Simulation summary

r2SCAN gives the (101) facet of Mg2Pt [No. 140] an E_surf of 1.21 J/m².
r2SCAN gives the (001) surface of Lu6Ge4O17 [P2/c] an E_surf of 1.33 J/m².
r2SCAN+rVV10 gives the (110) surface of α-ZnP2O6 [C2/c] an E_surf of 0.70 J/m².
r2SCAN gives the (10-11) surface of TaAg2 [P6/mmm] an E_surf of 1.72 J/m².
r2SCAN gives the (001) facet of Ti2S3 [No. 12] an E_surf of 0.64 J/m².
r2SCAN+rVV10 predicts that the (013) facet of SbPS4 [No. 2] has an E_surf of 0.13 J/m².
r2SCAN predicts that the (100) facet of cubic CsClO4 has an E_surf of 0.07 J/m².
r2SCAN predicts that the (311) facet of Na6MgCl8 [No. 225] has an E_surf of 0.37 J/m².
r2SCAN gives the (001) facet of Fe2Pt [No. 141] an E_surf of 2.03 J/m².
r2SCAN predicts that the (31-3) facet of YGa3N4 [No. 8] has an E_surf of 1.17 J/m².
r2SCAN+rVV10 predicts that the (01-15) facet of CdAlSbTe [No. 160] (remark: may be polar) has an E_surf of 0.68 J/m².
r2SCAN+rVV10 gives the (110) facet of NaCaP [No. 216] an E_surf of 0.76 J/m².
r2SCAN predicts that the (0001) facet of Na2S [No. 194] (remark: may be polar) has an E_surf of 0.71 J/m².
r2SCAN+rVV10 gives the (01-1) facet of C20H4B2F10 [No. 2] an E_surf of 0.13 J/m².
r2SCAN predicts that the (10-10) surface of CaBeO2 [P3121] has an E_surf of 1.45 J/m².
r2SCAN+U predicts that the (0001) surface of MgMnO3 [R-3] has an E_surf of 1.11 J/m².
r2SCAN gives the (321) facet of cubic V3Si an E_surf of 2.63 J/m².
r2SCAN predicts that the (010) facet of Ag3PS4 [No. 31] has an E_surf of 0.18 J/m².
r2SCAN predicts that the (001) facet of Ag3SbS4 [No. 121] has an E_surf of 0.25 J/m².
r2SCAN gives the (0001) facet of MnAl3 [No. 187] an E_surf of 1.42 J/m².
r2SCAN+rVV10 gives the (101) facet of chalcopyrite ZnGeSb2 (remark: may be polar) an E_surf of 0.76 J/m².
r2SCAN predicts that the (010) surface of RbCu2S3 [Cmcm] has an E_surf of 0.25 J/m².
r2SCAN+rVV10 gives the (310) facet of Hg3Se2Cl2 [No. 199] an E_surf of 0.40 J/m².
r2SCAN predicts that the (10-10) facet of YCuAl [No. 189] has an E_surf of 1.53 J/m².